DFT results

At the r²SCAN+rVV10 on rescaled PBEsol geometries level, the step along [010] on the (100) surface of Cu in Fm-3m (unreconstructed, one layer high, from the vicinal (501) surface with terraces 8.9 Å wide) (remark: this method missed its lab check) shows a step energy per repeat unit along the edge of 327 meV and a step energy per unit length of 91.7 meV/Å. According to PBE0-D3(BJ)//ωB97X-D3(BJ), the gas-phase ion-pair formation e⁻ + Me2S → CH3SCH2⁺ + H⁻ + e⁻ (parent molecule: dimethyl sulfide) (remark: not checked against measurements) has an Eth (thermochemical, 0 K) of 10.31 eV. According to HSE06 on r²SCAN geometries, an O atom (bonded to 2 Ga and 1 Zn; 3.77 Å from the defect) at interstitial H (charge +1; as a hydroxyl; nearest metals Zn at 2.5 Å, In at 2.6 Å, Zn at 2.6 Å, Ga at 2.7 Å and Zn at 2.9 Å) in underdense amorphous InGaZnO4 of density 5.53 g/cm³ (remark: such values missed their lab check; a learned potential made the glass; the structure isn't a minimum in HSE06; includes a lasting rearrangement of the glass) has a ¹⁷O quadrupole coupling constant (C_Q) of 6.45 MHz. At the RPBE//r²SCAN+rVV10 level, the reaction SiH3Cl(g) → SiH2Cl* + H* (dissociative adsorption) at facing atoms of two dimer rows (bare Si and bare Si) on clean 2×1-reconstructed Si(001) (calculated in a cell of 2.36 square nanometers) (remark: not checked against measurements) shows an E_ads before reaction (negative = bound) of 0.18 eV and an E_rxn of the product vs. separated reactants of -1.09 eV. At the transition-state theory on optB88-vdW//r²SCAN+rVV10 level, the reaction SiMe2(NMe2)2 → SiMe2(NMe2)* + NMe2* (SiMe2(NMe2)2 = bis(dimethylamino)dimethylsilane) on bare TiN(100) (1.16 nm² cell, gas at 10 Pa) (remark: r2SCAN+rVV10 missed its lab check on sticking probabilities) shows an Arrhenius activation energy at 250 °C, relative to the adsorbed state of 0.99 eV, a log10 of the rate constant from the adsorbed state in s⁻¹ at 250 °C of 1.5, a log10(k_rev/s⁻¹) at 250 °C of -0.2 and a log10 of the one-way (forward) rate per site in s⁻¹ at 250 °C, with no reverse reaction of -2.4. According to PBE0-D3(BJ)//ωB97X-D3(BJ), gaseous StBu (name: tert-butanethiyl radical) (remark: this method's mean absolute error is over its lab check's limit) has an adiabatic electron affinity (EA_a) of 1.92 eV. According to HSE06 on r²SCAN+rVV10 geometries, polar orthorhombic (Pca21) Hf0.5Zr0.5O2 with Lu on 12.5% of the cation sites and compensating vacancies on 3.12% of the O sites (stress-free, one quasi-random Hf14Zr14Lu4O62 cell, uniform polarization reversal with the polar and spacer layers swapping roles) (remark: not checked against measurements) has a transition-state energy for polarization switching, relative to the initial polar state of 38.4 meV per formula unit. At the r²SCAN on HSE06 geometries level, a Co interstitial (Co_i) in monoclinic HfO2 in P2_1/c, No. 14 (charge 0, spin 1/2, about C1 symmetry, nucleus: O with 4 Hf at 2.10 to 2.29 Å, 2.89 Å from the atom with the most spin) shows an oxygen-17 quadrupole coupling constant (QCC) of 0.74 MHz and a local spin population from Voronoi analysis of -0.040 electrons. At the B2GP-PLYP-D3(BJ)//ωB97X-D3(BJ) level, the gas-phase DEA channel Rh(CO)2 + e⁻ → Rh(CO)⁻ + CO (remark: not checked against measurements) shows an Eth (thermochemical, 0 K) of 0.02 eV. At the r²SCAN+rVV10 level, a C atom (bonded to O and S) of intact adsorbed COS on clean Rh(111) (coverage = 1.01/nm2) (remark: at best metastable, as a reacted form is lower) shows a bonded C–O distance of 1.15 angstrom, a bonded C–S distance of 1.59 angstrom and a height relative to the topmost heavy atom of the surface before adsorption of 3.0 angstrom. According to r²SCAN+rVV10, a supported Ru2 cluster on SiO2(101) in the α-cristobalite phase (NH2 density 4.9 nm⁻²) (unreacted on the surface) (remark: this method missed its lab check; the surface is metastable, as it has a lower form) has an energy of the heaped or upright form less the flat-lying form of 0.28 eV. At the ωB97X-D3(BJ) level, gaseous As(SH)2⁻ (singlet, anion of: bis(sulfanyl)arsenic) shows a center–ligand internuclear distance R(As–S) of 2.265 angstrom and a S–As–S angle of 101 deg. According to ωB97M-V/SMD//B3LYP-D4, the aqueous cleavage of the Si-N bond of Si(NH2)F2-NHSiH3 (a cluster model of silicon nitride) by acid hydrolysis with H3O⁺ (3 further explicit waters, etchant at 1 mol/L, associative path) (remark: this method missed its lab check) has a reactant complex (RC) electronic energy relative to infinitely separated reactants of -38.0 kJ/mol, an electronic energy of TS1 (Si–O bond formation) relative to the isolated reactants of -23.9 kJ/mol, a ΔE_elec of the first intermediate (adduct) vs. separated reactants of -83.8 kJ/mol, an electronic energy ΔE of the second TS (transfer of H) measured from the separated reactants of -81.3 kJ/mol, an electronic energy of the addition intermediate Int2 relative to the separated-reactant asymptote of -94.4 kJ/mol and a ΔE_elec of the third TS (2 H transfers) relative to the isolated reactants of -78.9 kJ/mol. At the r²SCAN-D4//ωB97X-D3(BJ) level, gaseous TaCl2(NMe2)⁻ (doublet, anion of: dichloro(dimethylamido)tantalum) (remark: a ground state's spin is unsure) shows an electronic energy of the quartet relative to the doublet of -0.03 eV. At the r²SCAN on HSE06 geometries level, a Fe substitutional on Ga (FeGa) in monoclinic Ga2O3 (charge +1, spin 2, on the Ga site with 6 O at a mean 2.00 Å, about C1 symmetry, nucleus: Ga with 6 O at 1.92 to 2.15 Å, 3.11 Å from the atom with the most spin) (remark: the ground state is unsure) shows a nuclear quadrupole coupling constant (NQCC) of gallium-69 of 11.1 MHz and a local spin population from Voronoi analysis of 0.003 electrons. At the PBEsol ΔSCF on r²SCAN+rVV10 geometries level, a Cl atom (bonded to Hf; Cl-Hf 2.35 Å) of intact adsorbed HfCl4 on bare amorphous Al2O3 (coverage 0.90 per nm²) (remark: not checked against measurements; one small patch, and a learned potential made the glass; at best metastable, as a reacted form is lower) shows a Cl 2p3/2 BE shift (reference: Cl attached to Hf in HfCl4 vapor) of -2.01 eV.